Computed values

monoclinic Cd2Sn2As3P in C2 by r2SCAN+rVV10 -> gap slope with pressure 72.4 meV/GPa, calculated gap slope with log volume -4.35 eV, calculated least direct gap slope with log volume -4.35 eV, hydrostatic bulk modulus 60.0 GPa
beta-Ca3N2 by DFT (r2SCAN) -> gap slope with pressure 37.5 meV/GPa, calculated gap slope with log volume -2.87 eV, calculated least direct gap slope with log volume -3.16 eV, hydrostatic bulk modulus 76.6 GPa